{"formula": "KSbF6", "sg": "R-3", "measured": "KSbF6 (cubic, Ia-3): density = 3.457 g/cm³", "xc": "LDA", "density [g/cm³]": 4.23}
{"formula": "NaAlS2", "sg": "P3m1", "xc": "r2SCAN+rVV10", "density [g/cm³]": 2.24, "cohesive energy [eV/atom]": 3.91}